crystal	symmetry	method	result
Sn6Au3Nd2	I4mm	r2SCAN	crystal density 9.52 g/cm^3; decomposition energy (negative if stable) 53 meV per atom; electronic DOS g(E_F) 0.38 per eV per atom
Ru2V3TaB4	Amm2	r2SCAN	calculated band gap E_g 0.00 eV